Computed values

[r2SCAN molecular dynamics] bare Pt(111), one impact of a neutral 14.3 eV Xe atom, incident at 45° from the normal, on a line that passes 1.30 Å from Pt at the top and 0.93 Å from Pt at the top, slab at 0 K (remark: one trajectory, not a mean): maximum penetration depth of Xe below the topmost surface atom (negative if above it) = -1.60 Å, nearest approach of the impinging particle to any platinum atom = 2.03 Å, highest single-atom platinum recoil energy in the target = 3.80 eV